Formula  Symmetry  Functional  Result
MnBe5Te6  Cm  r²SCAN  CBM effective mass 0.62 m_0
FeIrPt6  C2/m  r²SCAN  DOS within ~0.4 eV of E_F 0.767 states/eV per atom; spin polarization near the Fermi level 3.15 %; largest local spin magnetic moment μ_spin 3.565 Bohr magnetons